{"compound": "diamond-cubic Si", "system": "silicon-vacancy-assisted migration of silicon-site germanium, q=0", "method": "RPA+ on HSE06's orbitals", "remark": "HSE06's own value at that k-point differs by 0.33 eV from that with the cell's usual sampling, so the defect's levels disperse or its state differs; The program warned of gap_may_close; this method missed its lab check", "barrier to long-range migration in 3D [eV]": 0.57}
{"compound": "anatase TiO2", "space_group": "I4_1/amd", "system": "titanium-vacancy-assisted migration of titanium-site yttrium, q=-5", "method": "DFT (r2SCAN)", "remark": "The guest and the vacancy have formal charges of one sign, so they may repel, and be kept together only by the definition", "barrier to migration in the [0 1 0] direction [eV]": 2.14, "highest transition state energy for dopant hopping [eV]": 1.75, "upper bound on the 3D migration barrier [eV]": 2.56}
{"compound": "CdGa4As4Se", "space_group": "R3m", "system": "cadmium diffusing interstitially, ion charge: 2, path: the easiest", "method": "HSE06 on a learned potential's paths", "migration barrier E_m [eV]": 0.41}
{"compound": "zincblende ZnS", "system": "tantalum diffusing interstitially, q=+4, unpaired electrons: 1", "method": "hybrid DFT (HSE06)", "remark": "In r2SCAN a form with the displaced host atom further from the guest, or the host further rearranged, lies up to 0.2 eV below the lowest compact form; r2SCAN's value in the smaller cell, where this and the later corrections are taken, differs from the larger cell's by 0.21 eV; this method missed its lab check", "barrier to long-range migration in 3D [eV]": 1.04}